{"compound": "a-InGaZnO (In:Ga:Zn = 10:1:1)", "system": "O atom (bonded to 3 In and 1 Ga at 1.84 to 2.33 Å), defect-free, melt-quenched sample 1", "method": "r2SCAN with semicore states", "remark": "such values missed their lab check; a learned potential made the glass", "¹⁷O quadrupole coupling constant (C_Q) [MHz]": 2.42}
{"compound": "amorphous InGaZnO4 of low density (4.75 g/cm³)", "system": "O atom (bonded to 2 Ga and 1 Zn; 3.35 Å from the defect) at interstitial H (charge -1; as H on metal; nearest metals Ga at 1.6 Å, Ga at 2.0 Å, Ga at 2.8 Å, Zn at 3.3 Å and In at 3.4 Å)", "method": "HSE06 on r2SCAN geometries", "remark": "such values missed their lab check; a learned potential made the glass; usually not the lowest form at this charge", "¹⁷O quadrupole coupling constant (C_Q) [MHz]": 5.91}
{"compound": "amorphous In2O3", "system": "O atom (bonded to 4 In; 2.99 Å from the defect) at interstitial H (charge +1; as a hydroxyl; nearest metals In at 2.6 Å, In at 2.6 Å, In at 2.9 Å, In at 3.0 Å and In at 3.2 Å)", "method": "LAK on r2SCAN geometries", "remark": "such values missed their lab check; a learned potential made the glass", "¹⁷O quadrupole coupling constant (C_Q) [MHz]": 2.33}
{"compound": "a-InGaZnO (In:Ga:Zn = 5:1:3)", "system": "O atom (bonded to 3 In; 3.85 Å from the defect) at an O vacancy (charge +2; the missing O was bonded to 3 In; nearest metals In at 2.3 Å, In at 2.6 Å, In at 2.6 Å, Zn at 2.9 Å and In at 2.9 Å)", "method": "r2SCAN", "remark": "such values missed their lab check; a learned potential made the glass", "¹⁷O quadrupole coupling constant (C_Q) [MHz]": 6.45, "quadrupolar asymmetry": 0.19}
{"compound": "a-InGaZnO (In:Ga:Zn = 1:3:6)", "system": "O atom (bonded to 1 Ga and 3 Zn; 2.85 Å from the defect) at an O vacancy (charge 0; the missing O was bonded to 2 Ga and 2 Zn; nearest metals Ga at 1.4 Å, Ga at 1.6 Å, Zn at 2.1 Å, Zn at 2.5 Å and Zn at 3.3 Å)", "method": "LAK on r2SCAN geometries", "remark": "such values missed their lab check; a learned potential made the glass", "¹⁷O quadrupole coupling constant (C_Q) [MHz]": -1.56}
{"compound": "amorphous InZnO_x (In/Zn = 1/2)", "system": "O atom (bonded to 3 In and 1 Zn; 2.80 Å from the defect) at an O vacancy holding one H (charge +1; as H on metal; the missing O was bonded to 4 In; nearest metals In at 1.9 Å, In at 2.2 Å, In at 2.5 Å, Zn at 2.9 Å and In at 2.9 Å)", "method": "HSE06 on r2SCAN geometries", "remark": "such values missed their lab check; a learned potential made the glass", "¹⁷O quadrupole coupling constant (C_Q) [MHz]": -3.67}
{"compound": "a-InGaZnO (In:Ga:Zn = 2:1:1)", "system": "O atom (bonded to 2 In and 1 Zn; 3.05 Å from the defect) at interstitial H (charge +1; as a hydroxyl; nearest metals Zn at 2.6 Å, In at 2.6 Å, In at 2.6 Å, Zn at 3.0 Å and Ga at 3.0 Å)", "method": "LAK on r2SCAN geometries", "remark": "such values missed their lab check; a learned potential made the glass", "¹⁷O quadrupole coupling constant (C_Q) [MHz]": 5.09}
{"compound": "amorphous InZnO_x (In/Zn = 1/3)", "system": "O atom (bonded to 4 Zn; 2.95 Å from the defect) at an O vacancy holding one H (charge +1; as H on metal; the missing O was bonded to 1 In and 3 Zn; nearest metals Zn at 1.9 Å, Zn at 2.0 Å, In at 2.3 Å, Zn at 2.4 Å and Zn at 3.1 Å)", "method": "LAK on r2SCAN geometries", "remark": "such values missed their lab check; a learned potential made the glass", "¹⁷O quadrupole coupling constant (C_Q) [MHz]": -1.75}